Sr₂AsCl (R3̄m, #166) | WC | hole conductivity effective mass (directional harmonic mean): 0.568 m_0
Mg₂LuNbO₆ (R3, #146) | r2SCAN+D3(BJ) (remark: doubtful) | hole conductivity effective mass (directional harmonic mean): 1.979 m_0
In₂AlGaSe₄ (C2, #5) | AM05 (remark: doubtful: it relaxed to a cell whose proportions differ from the given one's by over 8%) | hole conductivity effective mass (directional harmonic mean): 0.912 m_0
BaGaAlSe4 (P4/nbm) | MS0 | hole conductivity effective mass (directional harmonic mean): 0.679 m_0
Cd₂HgSeTeS (C2, #5) | r²SCAN | hole conductivity effective mass (directional harmonic mean): 0.172 m_0 | highest phonon frequency at q = 0 for the cell used in the calculation: 263.1 cm-1 | Cd₂HgSeTe₂–Cd₂HgSeS₂ mixing energy (Imm2 endmembers as reference): 7.416 meV/atom
ordered Sc₀.₆Al₀.₄N (Immm, #71) | r²SCAN | hole conductivity effective mass (directional harmonic mean): 0.421 m_0 | isotropic shear modulus μ (Hill approximation): 164.1 GPa | modulus of elasticity (Hill average): 398.0 GPa | polycrystalline Poisson's ratio ν (Hill average): 0.212 | v_L (polycrystal): 10.34 km s⁻¹
Zn₄HgSTe₄ (R3m, #160) | r²SCAN (remark: doubtful: the gap is so narrow that the bands may be inverted) | hole conductivity effective mass (directional harmonic mean): 0.184 m_0
Mg3Hf2ZrIr3In3 (Imm2) | GGA-PBEsol (remark: doubtful) | hole conductivity effective mass (directional harmonic mean): 0.559 m_0
LiTl4F5 (I4/m) | r2SCAN+rVV10 | hole conductivity effective mass (directional harmonic mean): 1.100 m_0
Bi₄Se₃STe₂ (Pm, #6) | LDA | hole conductivity effective mass (directional harmonic mean): 0.593 m_0
RbK₂H₃ (Immm, #71) | r²SCAN | hole conductivity effective mass (directional harmonic mean): 2.040 m_0
ordered Ga₀.₂Al₀.₈Sb (R3m, #160) | GGA-PBEsol | hole conductivity effective mass (directional harmonic mean): 0.131 m_0 | isotropic shear modulus μ (Hill approximation): 29.45 GPa | modulus of elasticity (Hill average): 74.62 GPa | elastic stiffness coefficient c11: 97.80 GPa | elastic stiffness coefficient c12: 33.94 GPa